Computed values

At the SevenNet-l3i5 (machine-learned potential) level, ScAsS₃Se in P1 shows an incompressibility of 22 GPa. According to r2SCAN, Fr₂Na₃Cl₅ in C2/m has an incompressibility of 19 GPa. According to PBEsol, W2IrNi in Pmmm has an incompressibility of 323 GPa. According to SG4, PtInSi in F-43m has an incompressibility of 132 GPa. According to PET-OMat-S+D3(BJ) (machine-learned potential), SiBiTe₃ in R-3 has an incompressibility of 25 GPa. According to PBEsol, Pb5HgTe6 in C2/m has an incompressibility of 45 GPa. According to PET-OMAD-S (machine-learned potential), Ba₂SrGa₃ in P-1 has an incompressibility of 22 GPa. According to PBEsol, Ag₃SiF₇ in Cm has an incompressibility of 38 GPa.